Au on Si's site in zinc-blende SiGe [F-43m] (an ordered alloy, charge 0, spin 1/2, about Cs symmetry, nucleus: Si with 4 Ge at 2.40 to 2.42 Å, 4.5 Å from the atom with the most spin, mean of 2 alike) was studied in r²SCAN on HSE06 geometries (remark: not the lowest state that a search found; the ground state is unsure; sensitive to the k-mesh; the isotropic part lacks core polarization), where its ²⁹Si a_iso equals -12.7 MHz and its A_dip(²⁹Si) (A∥ = A_iso + 2A_dip) equals -2.13 MHz.
Within rev-vdW-DF2//r²SCAN+rVV10, the reaction O-H* + O-Hf(NEt2)3* → (O)2Hf(NEt2)2* + HNEt2 (later ligand exchange; following O-H* + Hf(NEt2)4 → O-Hf(NEt2)3* + HNEt2; the grafted Hf is bonded to two O of the surface) on hydroxylated monoclinic-phase HfO2 (-111), OH site density 2.3 per nm² terminal plus 2.3 per nm² bridging (surface supercell of 1.31 nm²) (remark: r2SCAN+rVV10 missed its lab check on barriers; a higher saddle may lie on the way; the path ends above the lowest product, and the step's own rise may be far lower) is found to have an effective energy barrier including the desorption step (largest climb from any state to any later state) of 0.96 eV.
Within harmonic transition-state theory on RPBE//rev-vdW-DF2, the reaction AlH3Cl* → AlH3* + Cl* on Al/Cu-terminated θ-CuAl2(101) is found to have a log10 k_f(200 °C) in s⁻¹ of 10.9, a log10 k_f(300 °C) in s⁻¹ of 11.2, a log10 k_f(400 °C) in s⁻¹ of 11.4 and a log10 of the backward rate constant in site⁻¹ s⁻¹ at 300 °C and unit coverages of 9.3.
Hf-N cleavage by aqueous HF2⁻ etchant on surface-oxidized Hf nitride (surface cluster model Hf(OH)3-NHHf(OH)3) (microsolvated by 3 extra waters, 1 mol/L etchant, metal binds the entering ligand first) was studied in r²SCAN-D4/SMD//B3LYP-D4 (remark: this method missed its lab check; rough, as its top isn't a saddle; the metal has fewer neighbors than in many solids, so may react far more easily than its film; the metal may hold too few waters; ωB97M-V's barriers on metals are below measured ones; forms with a further bridge, which can be much lower, were left out), where its overall free-energy barrier ΔG‡ (25 °C, largest climb from the reactants or any earlier minimum) equals 59.6 kJ/mol and its log10 of the per-bond transition state theory rate in s⁻¹ at 25 °C in 1 M etchant equals 2.3.
gaseous IrH(CH3O)(hfac)(CO) (hfac: hexafluoroacetylacetonate) was studied in ωB97X-D3(BJ), where its dipole moment equals 1.39 D.
polar orthorhombic (Pca21) Hf0.25Zr0.75O2 with Sc on 12.5% of the cation sites and compensating vacancies on 3.12% of the O sites (stress-free, one quasi-random Zr21Hf7Sc4O62 cell, single domain, axis 1 the long one and 3 along the polarization as counted from fluorite) was studied in DFT-LDA (remark: not checked against measurements; the polar phase is strongly distorted), where its stiffness coefficient C44 equals 64 GPa, its stiffness coefficient C55 equals 54 GPa and its stiffness coefficient C66 equals 87 GPa.
Within r²SCAN, Y-V co-doped m-HfO2 (P21/c), 6.25 cat% Y and 6.25 cat% V (zero stress, one Hf28Y2V2O64 special quasirandom structure (SQS)) is found to have a direction-averaged clamped-strain static permittivity of 20.1, a lowest principal static dielectric constant at constant strain of 15.4, an intermediate principal component of the static permittivity tensor (clamped) of 21.3 and a largest eigenvalue of the static dielectric tensor at fixed strain of 23.5.
the aqueous cleavage of the Ge-O bond of GeH2(GeH3)-OH (a cluster model of germanium) by water (3 further explicit waters, in pure water, associative path) was studied in ωB97M-V/C-PCM//B3LYP-D4 (remark: this method missed its lab check; in ωB97M-V/SMD it lies below a neighboring minimum, so is no barrier from that side), where its Gibbs free energy of the first transition state (Ge-O bond formation and 2 H transfers) relative to the separated reactants at 25 °C equals 102.7 kJ/mol and its ΔG_TS2 (Ge-O breaking + 2 H transfers, T = 25 °C, relative to the free reactants) equals 103.2 kJ/mol.
Within DFT-LDA, polar orthorhombic Hf0.25Zr0.75O2 (space group 29) with cation-site Ba at 3.12% and compensating O vacancies on 1.56% of the O sublattice (zero pressure, single Zr24Hf7BaO63 SQS realization, uniform (no nucleation or domain walls) switching via Pbcm with through-plane O displacement past the cations) (remark: not checked against measurements) is found to have a polarization reversal barrier of 133.3 meV per formula unit, an energy of the switched state referenced to the as-built state, dopants staying on the same sites of 0.2 meV per formula unit and a half of the polarisation reversal 2P_s along the c-axis of 63.3 μC/cm².
the reactant complex of the gas-phase protolysis SiH(N(CH3)2)3 + HCl → SiHCl(N(CH3)2)2 + HN(CH3)2 (2S+1 = 1) was studied in PBE0-D3(BJ)//ωB97X-D3(BJ) (remark: not checked against measurements), where its enthalpy at 298 K with respect to the infinitely separated reactants equals -46.6 kJ/mol.
The reaction O-H* + O-InCl2* → (O)2InCl* + HCl (later ligand exchange; following O-H* + InCl3 → O-InCl2* + HCl; the grafted In is bonded to one O and one OH of the surface) on hydroxylated bixbyite In2O3(111), with 3.4 bridging OH per nm² (1.78 nm² cell) was studied in rev-vdW-DF2//r²SCAN+rVV10 (remark: r2SCAN+rVV10 missed its lab check on barriers), where its activation barrier equals 2.14 eV, its E_a,rev (largest minimum-to-saddle rise) equals 0.11 eV and its effective energy barrier including the desorption step (largest climb from any state to any later state) equals 2.43 eV.
The band of the rock of CH2 bonded to C and N (mixed with the rock of CH3 bonded to C; the lower in wavenumber of 2 such; 4 modes per cell) at the reacting site after the step Hf(NEtMe)4 → Hf(NEtMe)3* + NEtMe* on clean (100) face of germanium with p(2×2)-ordered buckled dimers (simulation cell of 1.3 nm²) was studied in r²SCAN+rVV10 (remark: not checked against measurements; the product may have lower forms), where its absolute IR intensity A per cell (E-field perpendicular to the surface) equals 0.8 km/mol.
Within optB88-vdW//rev-vdW-DF2, CH3 on CO/Ru(0001) at a precoverage of 5.9 CO/nm² (A = 1.02 nm²) (remark: the same calculation in rev-vdW-DF2 missed its lab check on clean surfaces) is found to have a chemisorption or physisorption energy (negative if bound) of -2.35 eV and a coverage-induced change in adsorption energy from the clean surface (positive if weaker) of -0.02 eV.
the reaction Ni(CH2CHCH2)(Cp)* → Ni(cyclo[CCHCHCHCH])(CH2CHCH2)* + H* on Ni/Si-terminated NiSi(111) precovered with 1.9 (Cp) per nm² (1.54 nm² cell) was studied in r²SCAN+rVV10//rev-vdW-DF2 (remark: the same calculation in rev-vdW-DF2 missed its lab check on clean surfaces' barriers; the clean surface's cell may differ in width; it binds differently on the clean surface), where its change in transition-state energy from the clean surface, with both energies relative to the gas equals 0.10 eV.
An O atom (bonded to 3 In and 1 Ga; 3.02 Å from the defect) at an O vacancy holding one H (charge -1; as H on metal; the missing O was bonded to 2 In and 1 Ga; nearest metals Ga at 1.6 Å, In at 1.9 Å, In at 2.4 Å, In at 3.1 Å and Ga at 3.1 Å) in amorphous In-Ga oxide (In:Ga = 2:1) was studied in HSE06 on r²SCAN geometries (remark: such values missed their lab check; a learned potential made the glass; metals trap two of the electrons, and in HSE06 such forms are almost never as stable as charge +1), where its C_Q(¹⁷O) equals -3.16 MHz.
Sr-doped rock-salt CaO (4 Sr replacing Ca in 16 formula units) (one quasi-random cell, stress-free, space group Fmm2, pseudocubic axes a ≤ b ≤ c, single domain at 0 K and fixed strain) was studied in r²SCAN+rVV10 with PBEsol's Born charges and ε∞ (remark: this method missed its lab check), where its ⟨ε_s⟩ equals 16.4, its static dielectric tensor component ε_aa equals 16.3, its b-axis static k value equals 16.3 and its static permittivity ε_c equals 16.6.
Within r²SCAN, an In atom (bonded to 6 O; 3.44 Å from the defect) at an O vacancy with one H 3.0 Å away (charge +1; as H on metal; the missing O was bonded to 2 In and 2 Ga; the metals nearest to the vacant site are In at 2.2 Å, Ga at 2.4 Å, Ga at 2.4 Å, In at 2.8 Å and Ga at 3.4 Å) in amorphous ternary oxide containing indium and gallium in a mole ratio of 1 to 1 (remark: not checked against measurements; a learned potential made the glass; without the cell's charged background, about 0.2 eV higher per unit of positive charge; with the core hole its sign may differ) is found to have an initial-state In 1s binding energy relative to the average for indium in the defect-free film of 0.20 eV and an In 1s BE shift (initial state only, same atom, defective minus pristine) of -0.06 eV.
Within HSE, interstitial C near the polar-face SiO2/4H-SiC interfaces, model 3 (0.9 Å into the amorphous SiO2 from interface 1, the Si face, (0001), of 4H-SiC against SiO2, bonded to 1 C + 1 H at charge +2, bonded to 1 C + 1 H + 1 Si at charge -2) (remark: one site in one model; the defect moves or rebonds away from this site) is found to have a total spin magnetisation in charge state +2 of 0.00 μ_B, a closest-neighbor bond length of the C atom, to H, charge state +2 of 1.066 Å and an IAO charge on the carbon atom (q = +2) of -0.18 e.
ZnO:Bi (P63mc, [Bi] = 1.2×10²¹ cm⁻³, 2.78% of Zn sites) (neutral dopants in a periodic supercell, undoped r2SCAN lattice parameters, without SOC) was studied in LAK on r²SCAN geometries (remark: not checked against measurements), where its height of the Fermi level above the conduction band bottom equals 0.894 eV.
Within HSE, tin substituting for aluminum in AlGa7As8 [F-43m] (alloy with an ordered atomic arrangement) is found to have a closest tin–arsenic distance, charge state +1 of 2.58 Å and a Sn dopant offset from the lattice site at q = +1 of 0.02 Å.
A gallium–titanium defect pair (Ga_Mg–Ti_Mg) in magnesium oxide [Fm-3m] (ground-state configuration in each charge state) was studied in HSE (remark: the supercell may bias an open shell's anisotropy; not checked against measurements), where its lower bound over defect orientations of the formation energy change per unit tensile biaxial strain in the (001) plane, charge -1, Fermi level at VBM equals -244 meV/%, its maximum dE_f/dε over defect orientations for biaxial tensile strain in the (001) plane, q = -1, E_F at the VBM equals -210 meV/%, its minimum ∂E_form/∂ε over orientations, uniaxial tension along [110] with lateral relaxation, charge state -1, Fermi level at E_v equals -145 meV/% and its maximum strain derivative of the defect formation energy over orientations, uniaxial tension along [110], charge state -1, Fermi level at the VBM equals -55 meV/%.
Within HSE06-D3(BJ)//r²SCAN+rVV10, the reaction TiH2* + 2 F* → Ti vacancy + TiH2F2(g) at a top Ti atom (originally bonded to 4 O and 2 F) on anatase TiO2(101) fluorinated to 10.3 F per nm² (cell area 1.16 nm²) (remark: not checked against measurements; a state may be metastable) is found to have an E_des(etch product) of 4.47 eV.
Within r²SCAN+rVV10, a self-supporting (101)-cut sheet of tetragonal anatase (I41/amd) TiO2 made up of 6 layers of cations (2×1, bare, 1 Y for Ti and 1 interstitial H per cell (39 Å²), dopants in the cation layer just beneath the outermost one) (remark: not checked against measurements) is found to have a solution energy (taking up bixbyite Y2O3 and H2O and giving off rutile TiO2) of 0.482 eV per Y and an E_vac offset change vs. undoped film (dopant-side face − far face) of -0.23 eV.
Within optB88-vdW//rev-vdW-DF2, the reaction NiCp(NO)* → Ni(cyclo[CCHCHCHCH])(NO)* + H* on Al/Ni-terminated NiAl(110) precovered with 4.3 C2H5 per nm² (A = 0.94 nm²) (remark: the same calculation in rev-vdW-DF2 missed its lab check on clean surfaces' barriers; the layer rearranges into a higher form than its reference, and a lower one may exist; the barrier may be too high, as the path starts above the reactants' lowest state) is found to have an activation energy (E_a) relative to the adsorbed reactant state of 1.93 eV.
Within HSE06//r²SCAN+rVV10, fluorine-covered rutile GeO2(110) carrying 5.6 terminally bound and 5.6 bridge-bonded F per nm², onto which 7.5 HF per nm² have been adsorbed (cell area 1.07 nm²) (remark: a rebuilt layer, which a real surface needn't reach; sensitive to the slab's thickness) is found to have a vacuum level offset between the modified and unmodified surfaces (modified minus unmodified), referenced to the bulk-like region of the slab of -0.55 eV.
Within ωB97M-V/SMD//B3LYP-D4, the oxidation of the Si–Ge bond in the SiGe cluster model SiF3-Ge(SiH3)3 by H2O2 in aqueous solution (reactants plus 3 explicit H2O, etchant conc. 1 M, multistep oxidative route) (remark: this method missed its lab check; ωB97M-V's barriers for Ge and SiGe are far above those from measured etch rates) is found to have a ΔE‡_elec(gas) contribution to ΔG‡ (25 °C) of -23.2 kJ/mol, a continuum solvation contribution to ΔG‡ at 25 °C of 20.9 kJ/mol, a ΔZPE term of the free-energy barrier ΔG‡ at 25 °C of 2.6 kJ/mol, a thermal enthalpy part of the Gibbs energy barrier at 25 °C of -2.4 kJ/mol and a ΔG‡ − ΔH‡ at 25 °C (entropic term, −TΔS‡) of 58.7 kJ/mol.
One impact of a neutral 25 eV Br atom on bare silicon (100) with p(2×2) dimer buckling (0° off normal, aimed 0.1 Å from the uppermost Si, initial line of flight 0.10 Å from top Si and 1.82 Å from Si at depth 1.4 Å, T_sub = 0 K, at the time step with the largest force on the projectile) was studied in RPBE on r²SCAN geometries (remark: not checked against measurements; one trajectory, not a mean), where its PE vs. resting slab + distant projectile equals 5.02 eV.
An O atom (neighbours Ga at 1.81 Å (which has 4 O), In at 2.11 Å (5 O), In at 2.13 Å (5 O)) in amorphous In-Ga-Zn-O (In:Ga:Zn = 2:1:1) (quenched sample no. 5, free of defects, convolved with a 1 eV broadening function, energies calibrated on the observed peak of ZnO) was studied in r²SCAN with half a core hole (remark: such values missed their lab check; a learned potential made the glass), where its oxygen K-edge photoabsorption onset (defined by σ reaching 0.25 Mb) equals 531.75 eV, its center of gravity of the O K-edge absorption from 528 to 548 eV equals 539.02 eV, its X-ray absorption peak energy E_p (O K edge, 1st of 3 peaks) equals 533.1 eV, its hν at the 2nd of 3 O K-edge absorption maxima equals 538.2 eV and its O K-edge XANES peak position (peak 3 of 3) equals 539.8 eV.
Within TASK, near-interface N vacancy in Si3N4/GaN(1-100) (4.4 Å from the interface 2 plane, in GaN, coordinated to 4 Ga) (remark: one site in one model; the same calculation in HSE06 missed its lab check) is found to have a U_eff (q = 0) of 0.06 eV.
Within RPBE on rescaled r²SCAN geometries, a free-standing 1.36 nm diameter [010] nanowire of titanium monosilicide [Pnma] (Ti18Si18 per period, 36 atoms in total) (remark: this method missed its lab check on elements' work functions) is found to have a Φ of 3.83 eV.
Within harmonic transition-state theory on r²SCAN+rVV10//rev-vdW-DF2, N2H4* dissociation to NH2NH* + H* on F/Rh(111) with 11.9 F atoms/nm² (A = 1.01 nm²) (remark: the same calculation in rev-vdW-DF2 missed its lab check on clean surfaces' barriers; a lower path, on which other bonds change too, may exist; any barrier to entering the layer is left out; the slab's lower magnetic state isn't used) is found to have a base-10 logarithm of the reaction probability per incident gas molecule at 300 °C, if not blocked by the layer of 0.0.
A Ga atom (bonded to 4 O; 3.17 Å from the defect) at an O vacancy (charge 0; the missing O was bonded to 3 Ga; nearest metals Ga at 1.6 Å, Ga at 1.7 Å, Ga at 1.8 Å, Ga at 3.2 Å and Ga at 3.4 Å) in Ga2O3 in the amorphous state was studied in HSE06 on r²SCAN geometries (remark: such values missed their lab check; a learned potential made the glass; the sign means little, as η is near 1), where its ⁷¹Ga QCC (C_Q) equals 15.1 MHz.